{"compound": "Cs3Tl2InO6 (cesium thallium indium oxide)", "space_group": "C2/m", "method": "DFT-r2SCAN", "crystal density [g cm⁻³]": 7.891, "average nearest-neighbour interatomic distance [Å]": 2.452, "cell parameter a [Å]": 6.072, "b-axis lattice constant [Å]": 10.52, "unit-cell parameter c [Å]": 7.004, "conventional unit-cell parameter β [degrees]": 106.8}
{"compound": "La3Te2S", "space_group": "P-3m1", "system": "external pressure of 2 GPa", "method": "DFT-r2SCAN", "cell parameter a [Å]": 4.359, "unit-cell parameter c [Å]": 11.03, "crystal density [g cm⁻³]": 6.439, "average nearest-neighbour interatomic distance [Å]": 3.072, "minimum first-shell coordination distance d_min of Te [Å]": 3.199, "d_max from Te to its first coordination shell [Å]": 3.223}
{"compound": "marcasite-type RuSb2", "method": "DFT-PBEsol", "remark": "without LO-TO splitting", "highest-frequency Γ mode without LO–TO splitting [cm^-1]": 248}
{"compound": "Ti5VCN5", "space_group": "P3m1", "method": "SevenNet-0 (machine-learned potential)", "mean atomic volume [Å³ per atom]": 9.7}
{"compound": "intermetallic Pt2Ag3", "space_group": "R-3m", "method": "PET-OMat-S (machine-learned potential)", "remark": "without LO-TO splitting", "highest-frequency Γ mode without LO–TO splitting [cm^-1]": 171}
{"compound": "Cd5HgSe4Te2", "space_group": "P3m1", "method": "Stillinger-Weber (force field)", "compression modulus [GPa]": 48}
{"compound": "ordered AlP0.25Sb0.75", "space_group": "R3m", "method": "DFT-HSE06", "mean atomic volume [Å³ per atom]": 27.0}
{"compound": "intermetallic LaPd2Al", "space_group": "R-3m", "method": "DFT-PBEsol", "remark": "without LO-TO splitting", "highest-frequency Γ mode without LO–TO splitting [cm^-1]": 295}